DFT results

We ran rev-vdW-DF2 on the Si-terminated TiSi(210) slab with SiHI2 adsorbed (bulk axes b < c < a) (remark: a bond is so stretched that an adsorbate may be little more than its pieces; some starts fell apart, so it may be short-lived) and found that its shortest adsorbate-to-substrate I–Ti bond distance is 2.72 Å, its shortest Si_ads–Si_surf distance is 2.40 Å, its shortest adsorbate-to-substrate Si–Ti bond distance is 2.89 Å, its shortest adsorbate-to-substrate H–Ti bond distance is 1.94 Å, its Si-H bond length of the adsorbed species is 1.59 Å and its Si-I bond length of the adsorbed species is 2.74 Å.